Calculated properties

| compound | symmetry | functional | result |
|---|---|---|---|
| ZnMnTe<sub>2</sub> | P-4m2 | r²SCAN+rVV10 | formation energy relative to the convex hull 21 meV/atom; cohesive energy E<sub>c</sub> 3.07 eV/atom; crystallographic density D<sub>x</sub> 5.30 g/cm3; energy of formation including the spin-orbit interaction -0.520 eV/atom |
| BaCuP | P-6m2 | DFT (r2SCAN) | formation energy relative to the convex hull 0.0 meV/atom; cohesive energy E<sub>c</sub> 3.99 eV/atom; crystallographic density D<sub>x</sub> 5.53 g/cm3 |